Computed values

r2SCAN predicts that Ca2Pd6Ge3 (P-62m) has an electronic density of states near the Fermi level (within about 0.4 eV) of 0.454 states/eV per atom.